Compound	Symmetry	System	Functional	Remark	Result
IrAlO₄	#65	(100) face, 6.2 Å film	HSE06	-	DOS near E_F (about ±0.2 eV) 0.191 states/eV per atom
Fr₂WOCl₅	#107	(100) face, 3.6 Å film	HISS	doubtful: it includes the strain energy of another functional's geometry	surface energy σ 0.11 J/m2
BaSn2O3	Imma	(001) surface, 10.3 Å film	optPBE-vdW	-	calculated VBM–CBM gap 1.32 eV
HfFe₂B₂	#139	neutral iron vacancy (V_Fe), 40-atom cell, from the pure elements	PET-OMat-S (machine-learned potential)	-	formation energy 1.89 eV
cupric sulfate	#11	nanosheet, 3 layers	PET-OMat-S+D3(BJ) (machine-learned potential)	not the ground state	cleavage energy 0.31 J/m2
CaYAuSn	#216	(110) face, 7.8 Å film	optB88-vdW	-	vacuum work function 3.68 eV
In₃AlAsSb₃	#156	phosphorus atom occupying an arsenic lattice site (P_As), 1 in 4	r2SCAN	-	DOS near E_F (about ±0.4 eV) 0.049 states/eV per atom
Co₂PdNi₅	#160	(11-20) face, 5.0 Å film	PBEsol	-	vacuum work function 4.59 eV
Rb₂KAg₃Sb₂	#166	sodium atom occupying a potassium lattice site (Na_K), 1 in 4	PET-MAD-S 1.6 (machine-learned potential)	-	substitution energy 0.76 eV
ScPd₉Ag₂	#123	copper atom occupying a silver lattice site (Cu_Ag), 1 in 8	PBEsol	-	substitution energy -0.06 eV
germanium disulphide	#137	bromine atom occupying a sulfur lattice site (Br_S), 1 in 16	r2SCAN+D3(BJ)	-	substitution energy 1.12 eV
MgMn₂Cl₆	#12	neutral chlorine vacancy (V_Cl) (next to 1 Mg and 2 Mn), 36-atom cell	r2SCAN	not the ground state	total spin magnetic moment of the cell 39 μB; largest on-site spin moment 4.506 μB